Q: What does PET-OMAD-S (machine-learned potential) give for Zr5Sn3O in P63/mcm (+6.75% shear strain between [0001] and [1-100])?
A: The E(ε) − E(0) is 16.24 meV atom⁻¹ and the shear stress is 4.264 GPa.

Task: estimate the r²SCAN result for Cd4SSe2Te in P3m1, #156 (+1% biaxial strain parallel to (0001)).
Answer: E(ε) − E(0) 1.174 meV atom⁻¹ and avg. in-plane stress (+ = tension) 0.781 GPa

Task: estimate the GGA-PBE result for ZrAg2BaTe4 in Cmm2, #35 (uniaxial strain ε = +1% along [100]).
Answer: E(ε) − E(0) 0.291 meV atom⁻¹ and uniaxial stress (tension positive) 0.262 GPa

Q: What does PET-OMat-S (machine-learned potential) give for MnFeCo3Ni3 in P4mm (+2% uniaxial strain along [110], other dimensions held)?
A: The E(ε) − E(0) is 3.970 meV atom⁻¹ and the uniaxial stress (tension positive) is 5.530 GPa.

Q: What does GGA-PBE give for wurtzite AlSb in P63mc (+2.4% biaxial strain in the (11-20) plane, other dimensions held)?
A: The E(ε) − E(0) is 12.30 meV atom⁻¹ and the avg. in-plane stress (+ = tension) is 2.615 GPa.

Task: estimate the PET-OMat-S (machine-learned potential) result for Si3C2Ge in Pmm2 (+1.6% biaxial strain in the (010) plane).
Answer: E(ε) − E(0) 4.618 meV atom⁻¹ and avg. in-plane stress (+ = tension) 3.758 GPa

Q: What does rigid-ion Morse (force field) give for ordered Ge0.25Si0.75O2 in C2, #5 (-0.8% biaxial strain parallel to (001))?
A: The E(ε) − E(0) is 0.250 meV atom⁻¹ and the avg. in-plane stress (+ = tension) is -0.360 GPa.

Q: What does GGA-PBEsol give for Co2GeSi in P21 (-1% biaxial strain in the (001) plane)?
A: The E(ε) − E(0) is 2.761 meV atom⁻¹ and the avg. in-plane stress (+ = tension) is -3.749 GPa.